First-principles data

DFT (r2SCAN) gives RhGaGe [F-43m] an unscreened plasma energy of the conduction electrons of 7.42 eV, a lowest bulk plasmon energy of 15.24 eV, a −ε1/ε2 at 633 nm of 0.52, an absorptance averaged over the solar spectrum in the opaque limit of 32 %, a T_lum (film thickness 10 nm) of 36 % and a mean interband ε″ (800–2500 nm) of 18.
DFT (r2SCAN) predicts that SrAgZn2Sn [Imm2] has an unscreened plasma energy of the conduction electrons of 5.30 eV, a smallest principal value of unscreened ħω_p of 4.73 eV, a lowest bulk plasmon energy of 11.34 eV, a −ε1/ε2 at 633 nm of 0.23, an absorptance averaged over the solar spectrum in the opaque limit of 40 % and a T_lum (film thickness 10 nm) of 29 %.